- Si3As4 (space group P6_3/m, no. 176): DFT-PBE formation energy per atom 0.20 eV/atom
- BaSrZr2S6 (space group P-6m2, no. 187): DFT-PBEsol formation energy per atom -1.75 eV/atom
- TaSnSe4, isolated sheet: DFT (LDA) (remark: doubtful: it includes the strain energy of another functional's geometry) formation energy per atom -0.48 eV/atom
- K4AgAuP2 (space group C2/m, no. 12), ordered C2/m structure with 33% unlike-atom pairs: DFT-r2SCAN (remark: doubtful: it includes the strain energy of another functional's geometry) formation energy per atom -0.52 eV/atom
- FeAs (space group F-43m): AM05 (remark: doubtful: it includes the strain energy of another functional's geometry) formation energy per atom 0.51 eV/atom; vs measured: FeAs (westerveldite, Pnma): formation enthalpy = -43.51 kJ/mol (298.15 K)
- SnSi5 (space group P3m1, no. 156): WC formation energy per atom 0.10 eV/atom
- FeB-type MnB (space group Pnma): DFT-PBE (remark: doubtful: it includes the strain energy of another functional's geometry) formation energy per atom -0.51 eV/atom; vs measured: formation enthalpy = -75.31 kJ/mol (298 K)
- TiWRu2 (space group P4/mmm, no. 123): DFT-PBE (remark: doubtful: it includes the strain energy of another functional's geometry) formation energy per atom -0.26 eV/atom
- Ba2ZrTaO6 (space group P4/mmm, no. 123): LAK (remark: doubtful: it includes the strain energy of another functional's geometry) formation energy per atom -3.42 eV/atom
- Ba3WS6 (space group Fm-3m, no. 225): DFT-PBE formation energy per atom -1.22 eV/atom
- RuSTe (space group Cm, no. 8): DFT-r2SCAN (remark: doubtful: it includes the strain energy of another functional's geometry) formation energy per atom -0.29 eV/atom
- TiYAl2O6 (space group P4/mmm, no. 123): SevenNet-l3i5 (machine-learned potential) formation energy per atom -2.72 eV/atom
- W4S5Se3 (space group P3m1, no. 156): DFT (LDA) (remark: doubtful: it includes the strain energy of another functional's geometry) formation energy per atom -0.94 eV/atom
- TaNbSe3 (space group P21/m): rSCAN (remark: doubtful: it includes the strain energy of another functional's geometry) formation energy per atom -0.93 eV/atom
- MoAg (space group P4/mmm, no. 123): DFT (LDA) formation energy per atom 0.44 eV/atom
- ScGaN2 (space group P-4m2, no. 115): DFT (LDA) formation energy per atom -1.49 eV/atom
- Na3Zr3In2C2 (space group P-4m2, no. 115): DFT-PBEsol formation energy per atom 0.12 eV/atom
- DyZnPO (space group R-3m, no. 166): DFT-PBEsol formation energy per atom -1.87 eV/atom
- GeBiInS4 (space group R3m): rev-vdW-DF2 formation energy per atom -0.47 eV/atom
- LuScPCl (space group R3m, no. 160): SevenNet-0 (machine-learned potential) formation energy per atom -1.55 eV/atom
- Cd6STe5 (space group P-4m2, no. 115): PET-MAD-S 1.6 (machine-learned potential) formation energy per atom -0.61 eV/atom
- Zr3W3Al2C4 (space group P3m1, no. 156): DFT-PBEsol formation energy per atom -0.47 eV/atom
- PdCuSnBi (space group Pmm2, no. 25): PET-OMat-S (machine-learned potential) formation energy per atom -0.15 eV/atom
- Mg3Cd2O5 (space group Immm, no. 71): DFT-r2SCAN (remark: doubtful: it includes the strain energy of another functional's geometry) formation energy per atom -2.21 eV/atom
- Nb2CoAlS2 (space group Pm, no. 6): DFT-PBEsol formation energy per atom -0.74 eV/atom
- 3C-SiC (space group F-43m): r2SCAN+D3(BJ) formation energy per atom -0.38 eV/atom; vs measured: formation enthalpy = -62.7 kJ/mol, or -0.325 eV/atom (3C, 298 K)
- MgIrP2 (space group R3m, no. 160): optB88-vdW (remark: doubtful: it includes the strain energy of another functional's geometry) formation energy per atom -0.23 eV/atom
- MoReS4 (space group P-3m1, no. 164): PET-MAD-S 1.6 (machine-learned potential) (remark: doubtful: it includes the strain energy of another functional's geometry) formation energy per atom -0.68 eV/atom
- Cs2AgInBr6 (space group P4/mmm): PET-OMat-S (machine-learned potential) formation energy per atom -1.26 eV/atom
- Hg5SSe2Te2 (space group Imm2, no. 44): DFT-r2SCAN formation energy per atom -0.20 eV/atom
- WC2 (space group P6_222, no. 180): DFT-PBEsol formation energy per atom 1.16 eV/atom
- RbKAl2F8 (space group Cmmm, no. 65): rVV10 formation energy per atom -3.51 eV/atom